First-principles data

Formula	Space group	Theory	Mean atomic volume [Å3/atom]
Al1 Cu1 Hg2 S4	I4̄2m	HSE	22.1